Computed values

1. hexagonal SiC (P6$_{3}$mc, hexagonal), fluorine on the carbon sublattice at the C core of a vacancy-type Frank partial, 4H, 1/4[0001] Burgers vector, ⟨11-20⟩ line, (0001) fault, lowest core configuration found, one defect per 12.3 Å of dislocation line: HSE06 on r2SCAN geometries (remark: the same calculation in r2SCAN missed its lab check in Si) binding energy to the dislocation (positive = attractive) at a Fermi level 0.74 eV above the VBM 3.29 eV, binding energy to the dislocation (positive = attractive) at a Fermi level 2.27 eV above the VBM 4.68 eV